According to scalar-relativistic LDA, an isolated neutral B–Ni atom pair (b = 0 trajectory on the lowest electronic state found, as a function of relative translational energy) (remark: not checked against measurements) has a distance of closest approach (at 1000 eV) of 0.3173 Å and a distance of closest approach (at 3000 eV) of 0.1958 Å.
According to scalar-relativistic PBE0, an isolated neutral Br–Sn atom pair (b = 0 trajectory on the lowest electronic state found, as a function of relative translational energy) (remark: not checked against measurements) has a distance of closest approach (at 1000 eV) of 0.672 Å and a distance of closest approach (at 3000 eV) of 0.4739 Å.
According to scalar-relativistic PBE0, an isolated neutral Al–I atom pair (b = 0 trajectory on the lowest electronic state found, as a function of relative translational energy) (remark: not checked against measurements) has a distance of closest approach (at 1 eV) of 1.866 Å, a distance of closest approach (at 3 eV) of 1.789 Å, a distance of closest approach (at 10 eV) of 1.617 Å, a distance of closest approach (at 30 eV) of 1.373 Å, a distance of closest approach (at 100 eV) of 1.051 Å and a distance of closest approach (at 300 eV) of 0.795 Å.
At the scalar-relativistic ωB97M-V level, an isolated neutral Mg–Lu atom pair (b = 0 trajectory on the lowest electronic state found, as a function of relative translational energy) (remark: not checked against measurements) shows a distance of closest approach (at 1 eV) of 2.466 Å, a distance of closest approach (at 3 eV) of 2.141 Å, a distance of closest approach (at 10 eV) of 1.675 Å, a distance of closest approach (at 30 eV) of 1.336 Å, a distance of closest approach (at 100 eV) of 1.015 Å and a distance of closest approach (at 300 eV) of 0.753 Å.
At the scalar-relativistic CCSD(T) level, an isolated pair of neutral Si and Mo atoms (lowest electronic state found, head-on collision, by centre-of-mass energy) (remark: not checked against measurements) shows a distance of closest approach (at 1 eV) of 1.760 Å, a distance of closest approach (at 3 eV) of 1.670 Å, a distance of closest approach (at 10 eV) of 1.493 Å, a distance of closest approach (at 100 eV) of 1.011 Å, a distance of closest approach (at 300 eV) of 0.760 Å and a distance of closest approach (at 1000 eV) of 0.520 Å.
According to scalar-relativistic CCSD(T), an isolated neutral K–Pb atom pair (b = 0 trajectory on the lowest electronic state found, as a function of relative translational energy) (remark: not checked against measurements; lacks spin-orbit coupling, which matters here) has a distance of closest approach (at 1 eV) of 2.371 Å, a distance of closest approach (at 3 eV) of 2.169 Å, a distance of closest approach (at 10 eV) of 1.828 Å, a distance of closest approach (at 30 eV) of 1.506 Å and a distance of closest approach (at 100 eV) of 1.169 Å.
According to scalar-relativistic CCSD(T), an isolated neutral Zn–Xe atom pair (b = 0 trajectory on the lowest electronic state found, as a function of relative translational energy) (remark: not checked against measurements) has a distance of closest approach (at 1000 eV) of 0.650 Å and a distance of closest approach (at 3000 eV) of 0.4619 Å.
According to scalar-relativistic r²SCAN, an isolated neutral N–Na atom pair (b = 0 trajectory on the lowest electronic state found, as a function of relative translational energy) (remark: not checked against measurements) has a distance of closest approach (at 1000 eV) of 0.2771 Å and a distance of closest approach (at 3000 eV) of 0.1524 Å.
According to scalar-relativistic MP2, an isolated pair of neutral Al and Pd atoms (lowest electronic state found, head-on collision, by centre-of-mass energy) (remark: not checked against measurements) has a distance of closest approach (at 1 eV) of 1.654 Å, a distance of closest approach (at 3 eV) of 1.582 Å, a distance of closest approach (at 10 eV) of 1.430 Å, a distance of closest approach (at 30 eV) of 1.234 Å, a distance of closest approach (at 100 eV) of 0.994 Å and a distance of closest approach (at 300 eV) of 0.756 Å.
At the scalar-relativistic r²SCAN level, an isolated pair of neutral Sn and Ba atoms (lowest electronic state found, head-on collision, by centre-of-mass energy) (remark: not checked against measurements) shows a distance of closest approach (at 1 eV) of 2.314 Å, a distance of closest approach (at 3 eV) of 2.154 Å, a distance of closest approach (at 10 eV) of 1.905 Å, a distance of closest approach (at 30 eV) of 1.625 Å, a distance of closest approach (at 100 eV) of 1.292 Å and a distance of closest approach (at 300 eV) of 1.011 Å.
At the scalar-relativistic PBE0 level, an isolated neutral Ga–Tl atom pair (b = 0 trajectory on the lowest electronic state found, as a function of relative translational energy) (remark: not checked against measurements) shows a distance of closest approach (at 300 eV) of 0.924 Å, a distance of closest approach (at 1000 eV) of 0.680 Å and a distance of closest approach (at 3000 eV) of 0.501 Å.
At the scalar-relativistic PBE0 level, an isolated neutral Li–S atom pair (b = 0 trajectory on the lowest electronic state found, as a function of relative translational energy) (remark: not checked against measurements) shows a distance of closest approach (at 1000 eV) of 0.2217 Å and a distance of closest approach (at 3000 eV) of 0.1157 Å.
According to scalar-relativistic r²SCAN, an isolated neutral Sr–Ta atom pair (b = 0 trajectory on the lowest electronic state found, as a function of relative translational energy) (remark: not checked against measurements) has a distance of closest approach (at 300 eV) of 0.937 Å, a distance of closest approach (at 1000 eV) of 0.692 Å and a distance of closest approach (at 3000 eV) of 0.511 Å.
At the scalar-relativistic MP2 level, an isolated pair of neutral Pd and Hf atoms (lowest electronic state found, head-on collision, by centre-of-mass energy) (remark: not checked against measurements; lacks spin-orbit coupling, which matters here; far from CCSD(T), as second order isn't enough) shows a distance of closest approach (at 1 eV) of 1.740 Å, a distance of closest approach (at 3 eV) of 1.685 Å and a distance of closest approach (at 10 eV) of 1.562 Å.
At the scalar-relativistic MP2 level, an isolated neutral Se–Mo atom pair (b = 0 trajectory on the lowest electronic state found, as a function of relative translational energy) (remark: not checked against measurements; less sure, as one determinant describes the pair poorly) shows a distance of closest approach (at 100 eV) of 1.119 Å.
At the scalar-relativistic ωB97M-V level, an isolated neutral Al–Ge atom pair (b = 0 trajectory on the lowest electronic state found, as a function of relative translational energy) (remark: not checked against measurements) shows a distance of closest approach (at 1000 eV) of 0.4677 Å and a distance of closest approach (at 3000 eV) of 0.3106 Å.
At the scalar-relativistic r²SCAN level, an isolated neutral Si–Lu atom pair (b = 0 trajectory on the lowest electronic state found, as a function of relative translational energy) (remark: not checked against measurements) shows a distance of closest approach (at 1000 eV) of 0.556 Å and a distance of closest approach (at 3000 eV) of 0.3873 Å.
At the scalar-relativistic CCSD(T) level, an isolated neutral Ne–Ge atom pair (b = 0 trajectory on the lowest electronic state found, as a function of relative translational energy) (remark: not checked against measurements) shows a distance of closest approach (at 3000 eV) of 0.2819 Å.
At the scalar-relativistic MP2 level, an isolated neutral Pd–In atom pair (b = 0 trajectory on the lowest electronic state found, as a function of relative translational energy) (remark: not checked against measurements) shows a distance of closest approach (at 1 eV) of 1.926 Å, a distance of closest approach (at 3 eV) of 1.844 Å, a distance of closest approach (at 10 eV) of 1.681 Å, a distance of closest approach (at 30 eV) of 1.478 Å, a distance of closest approach (at 100 eV) of 1.216 Å and a distance of closest approach (at 300 eV) of 0.960 Å.
At the scalar-relativistic Hartree-Fock level, an isolated neutral Nb–Sb atom pair (b = 0 trajectory on the lowest electronic state found, as a function of relative translational energy) (remark: not checked against measurements) shows a distance of closest approach (at 1000 eV) of 0.705 Å and a distance of closest approach (at 3000 eV) of 0.501 Å.
At the scalar-relativistic LDA level, an isolated pair of neutral Li and C atoms (lowest electronic state found, head-on collision, by centre-of-mass energy) (remark: not checked against measurements) shows a distance of closest approach (at 1 eV) of 1.235 Å, a distance of closest approach (at 3 eV) of 1.136 Å, a distance of closest approach (at 10 eV) of 0.894 Å, a distance of closest approach (at 30 eV) of 0.630 Å, a distance of closest approach (at 100 eV) of 0.4166 Å and a distance of closest approach (at 300 eV) of 0.2654 Å.
At the scalar-relativistic PBE0 level, an isolated neutral C–F atom pair (b = 0 trajectory on the lowest electronic state found, as a function of relative translational energy) (remark: not checked against measurements) shows a distance of closest approach (at 1000 eV) of 0.2289 Å and a distance of closest approach (at 3000 eV) of 0.1255 Å.
At the scalar-relativistic LDA level, an isolated neutral In–Hf atom pair (b = 0 trajectory on the lowest electronic state found, as a function of relative translational energy) (remark: not checked against measurements; lacks spin-orbit coupling, which matters here) shows a distance of closest approach (at 1 eV) of 2.083 Å, a distance of closest approach (at 3 eV) of 1.972 Å, a distance of closest approach (at 10 eV) of 1.762 Å, a distance of closest approach (at 30 eV) of 1.513 Å and a distance of closest approach (at 100 eV) of 1.220 Å.
According to scalar-relativistic MP2, an isolated pair of neutral Rb and Cs atoms (lowest electronic state found, head-on collision, by centre-of-mass energy) (remark: not checked against measurements) has a distance of closest approach (at 1000 eV) of 0.703 Å and a distance of closest approach (at 3000 eV) of 0.4942 Å.